DFT results

1. Al2Au8Cu (No. 2): DFT-r2SCAN magnitude of the Al quadrupole coupling constant 3.03 MHz, highest zero-field quadrupole resonance frequency of the Al nuclei 0.820 MHz